{"formula": "VTa2N3", "sg": "P-62m", "case": "(10-11) slab, slab thickness = 9.6 Å", "xc": "r²SCAN", "work function [eV]": 3.80}
{"formula": "ZrNb", "sg": "P21/m", "case": "(001) surface, 5.7 Å film", "xc": "PBEsol", "work function [eV]": 3.38}